DFT results

Calculations on an In atom (bonded to 6 O; 2.66 Å from the defect) at interstitial H (charge -1; as a hydroxyl; nearest metals Ga at 2.4 Å, In at 2.5 Å, Zn at 2.6 Å, In at 2.7 Å and Zn at 2.7 Å) in a-InGaZnO4 obtained at a quenching rate of 270 K ps⁻¹ with DFT (r2SCAN) (remark: not checked against measurements; a learned potential made the glass; it may ionize in a larger cell; metals trap two of the electrons, and in HSE06 such forms are almost never as stable as charge +1; includes a lasting rearrangement of the glass; without the cell's charged background, about 0.2 eV higher per unit of positive charge; with the core hole its sign may differ) yield an initial-state In 1s binding-energy shift (relative to its element's mean in the defect-free film) of 0.01 eV and an initial-state In 1s binding-energy shift (relative to the same atom without the defect) of 0.38 eV.